InB3N3P in R3m by PBEsol => formation enthalpy -0.21 eV/atom